Simulation summary

Task: estimate the r2SCAN on HSE06 geometries result for an interstitial Ta atom (Taᵢ) in beta-trisilicon tetranitride (charge state +3, total spin 1, approximate point group S₆).
Answer: net spin on all the N atoms 0.31 electrons, net spin on all the Si atoms 0.15 electrons and net spin on all the Ta atoms 1.54 electrons